DFT results

amorphous InGaZnO4 of low density (5.24 g/cm³), Ga atom (neighbours O at 1.85, 1.85, 1.86 and 1.93 Å; nearest metal Ga at 3.02 Å; 2.45 Å from the defect) at interstitial H (charge +1; as a hydroxyl; nearest metals Ga at 2.5 Å, Zn at 2.7 Å, In at 2.9 Å, Ga at 3.0 Å and In at 3.0 Å); LAK on r²SCAN geometries (remark: such values missed their lab check; a learned potential made the glass); ⁷¹Ga QCC (C_Q): 21.1 MHz; asymmetry parameter η of the electric field gradient tensor: 0.46
CoCp(CO)2 adsorbed on bare monoclinic HfO2(-111), coverage 0.76 per nm², intact; r²SCAN+rVV10; d_min(Co_ads-Hf_surf): 3.35 Å; d_min(O_ads-Hf_surf): 2.13 Å; d_min(C_ads-O_surf): 1.34 Å; largest change in C-O bond length on adsorption: 0.141 Å; largest change in Co-C bond length on adsorption: 0.133 Å; largest C-C bond length change upon adsorption: -0.028 Å
Hf0.5Zr0.5O2:Ti (Pca2₁, Ti on 25% of cation sites), stress-free, one quasi-random Hf12Zr12Ti8O64 cell, uniform polarization reversal with the polar and spacer layers swapping roles; DFT-PBEsol (remark: the same calculation in r2SCAN+rVV10 missed its lab check; real films switch at far lower fields); intrinsic coercive field for forward switching, from the steepest slope of the energy path: 4.6 MV/cm; intrinsic Ec from the steepest slope of the path (backward): 7.5 MV/cm
hexagonal gallium nitride, nearest-neighbor H_i–Sc_Ga pair, charge -1, Cs symmetry, local vibrational mode: the 3rd highest of 4; DFT (r2SCAN); kinetic energy distribution (KED) fraction for the H atom in the defect: 0.94; angle between the c axis and the displacement of the defect H atom: 14 deg
a-SiO2 slab with 4.1 surface OH per nm², reaction [CHO2]* + Mo(CO)6 → [CHO2]Mo(CO)5* + CO at a full inhibitor layer of HCOOH (bound by HCOOH + OH* → CHO2* + H2O; 4.1 per nm²), less one molecule per cell,, 1.45 nm² cell, gas at 10 Pa; transition-state theory on HSE06-D3(BJ)//r²SCAN+rVV10 (remark: not checked against measurements; from a constrained structure, not a true saddle; one patch of a glass that a learned potential made; the slab has a lower form; with estimated vibrations); kB T² d ln k/dT for the reaction from the adsorbed state at 250 °C: 1.46 eV; log10(k/s⁻¹) from the adsorbed state at 250 °C: -1.1; log10 of the back-reaction rate constant in s⁻¹ at 250 °C: 6.5; log10 of the reaction probability at 250 °C: -11.0
gas-phase reaction SiCl3(NH2) → SiCl2(NH2) + Cl; a collision-limit estimate on ωB97M-V//PBE0-D3(BJ) (remark: not checked against measurements); upper bound on log10(k∞/s⁻¹) at 200 °C: -34.8; upper bound on log10(k∞/s⁻¹) at 300 °C: -25.7; upper bound on log10(k∞/s⁻¹) at 400 °C: -19.4
bare Cu(111), inhibitor layer of trimethylamine (bound by NMe3 → C3H8N* + ½ H2), 1.48 nm² cell; RPBE//r²SCAN+rVV10 (remark: r2SCAN+rVV10 missed its lab check on layers' densities and losses; the full layer is unfavourable at 200 °C and 100 Pa; this layer may not form); areal density at saturation (limit: no sites left, or further molecules bound more than 0.5 eV less strongly than the first): 2.7 molecules per nm²
2-atom Sn cluster on bare β-Mo2N(001), lowest form found, unreacted with the surface; DFT-PBEsol (remark: the same calculation in r2SCAN+rVV10 missed its lab check; the program warned about an electronic state); E_bind per atom, free-atom reference (positive = stable): 4.28 eV
4H-silicon carbide [P63mc], Br_C, 4H polytype, hexagonal (h) C site, charge +3, no free-carrier scattering, 1e20 defects/cm³, averaged over directions; PBEsol (partly with r²SCAN force constants) + T-matrix and Boltzmann transport (remark: the same calculation in r2SCAN missed its lab check on dopants that give free carriers; the defect's scattering is probably a little low; from a small supercell, whose images affect the defect strongly); reduction in lattice thermal conductivity at 300 K: 64 %; increase in thermal resistivity at 300 K: 4.1 m K/kW
an isolated pair of neutral Au and Bi atoms, lowest electronic state found, spin-unrestricted; scalar-relativistic r²SCAN; net number of unpaired electrons at 0.45 Å: 0.00; net number of unpaired electrons at 0.5 Å: 0.00; net number of unpaired electrons at 0.7 Å: 0.00; net number of unpaired electrons at 0.8 Å: 0.00; net number of unpaired electrons at 0.9 Å: 0.00; net number of unpaired electrons at 1 Å: 0.00
Hf0.5Zr0.5O2:Ce (Pca2₁, Ce on 12.5% of cation sites), (001) film at -2% biaxial strain, one quasi-random Hf14Zr14Ce4O64 cell, single domain, axis 1 the long one and 3 along the polarization as counted from fluorite; DFT (LDA) (remark: not checked against measurements); C11: 436 GPa; C22: 404 GPa; C33: 428 GPa; C23: 164 GPa; C13: 164 GPa; C12: 204 GPa
the reaction cyclo[C(C(C)(CH2))CCC(CH2)CHCH]* → cyclo[C(CC)CCC(CH2)CHCH]* + CH2* on Ru(10-15); RPBE//rev-vdW-DF2 (remark: not checked against measurements); ΔE of reaction with adsorbates at infinite separation: 0.36 eV